DFT results

GGA-PBEsol predicts that Ga3V (Pm-3n, no. 223) (remark: not the ground state; doubtful) has a volume of 16 Å³ per atom.
GGA-PBEsol gives IrNi3 (R-3m, no. 166) (remark: doubtful: it includes the strain energy of another functional's geometry) a formation energy of 0.1 eV per atom.
GGA-PBEsol gives wurtzite AlN (P63mc) (+0.75% biaxial strain in the (0001) plane) a strain normal to the (0001) plane of -0.456 %.
WC predicts that MnTe (manganese(II) telluride) (P6_3/mmc, no. 194) (+2% biaxial strain in (0001), no Poisson relaxation) (remark: doubtful) has a density of states within about 0.2 eV of the Fermi level of 0.323 states/eV per atom.
GGA-PBEsol gives KAlHf2O6 (P4/mmm) a volume of 13 Å³ per atom.
rigid-ion Morse (force field) gives GeO6Zr2 (P-3m1, no. 164) a volume of 10 Å³ per atom.
GGA-PBEsol predicts that OsFeSb3As (Pm) (-1.5% uniaxial strain along [010]) (remark: doubtful) has a density of states within about 0.2 eV of the Fermi level of 0.246 states/eV per atom.
HSE06 gives ordered Ge0.375Si0.625 (P3m1, no. 156) (-3% biaxial strain in (0001), no Poisson relaxation) a computed band gap of 0.7 eV.